DFT results

interstitial oxygen close to the interface between Al₂O₃ and GaN(0001), 0.1 Å into the amorphous Al2O3 from interface 2, the N face, (000-1), of GaN against Al2O3, bonded to 3 Al at charge 0, bonded to 3 Al at charge -2 by HSE06 (remark: one site in one model; a metastable level; includes a wider rearrangement of the stack; the defect moves or rebonds away from this site; not converged with the cell's size; its depth differs with its charge; this method missed its lab check) → defect transition level (0/-1) above EV of GaN 2.00 eV, energy from the 0/-1 defect transition level up to the GaN CBM 1.21 eV, ε(0/-1) − E_VBM, a-Al₂O₃ 3.28 eV, trap level (0/-1) below EC of a-Al₂O₃ 2.16 eV, defect transition level (-1/-2) above EV of GaN 1.09 eV, energy from the -1/-2 defect transition level up to the GaN CBM 2.12 eV
non-crystalline Ga-Zn oxide of metal composition Ga:Zn = 2:1, O atom (bonded to 3 Ga at 1.87 to 1.94 Å), defect-free, melt-quenched sample 7 by r2SCAN with semicore states (remark: such values missed their lab check; a learned potential made the glass) → ¹⁷O quadrupole coupling constant (C_Q) 5.84 MHz
zinc blende ZnO with Na on 16.7% of the cation sites and In on 16.7% of the cation sites, stress-free, one quasi-random Zn32Na8In8O48 cell by r2SCAN+rVV10 (remark: not checked against measurements) → a-axis length 4.677 Å
GaP (F-43m) with C on 6.25% of the P sites (1.5×10²¹ cm⁻³), periodic array of neutral dopants, at the undoped r2SCAN lattice, no spin-orbit coupling by TASK on r2SCAN geometries (remark: the same calculation in HSE06 missed its lab check) → optical effective mass of the valence-band holes 0.477 m_e, Drude plasma frequency 2.11 eV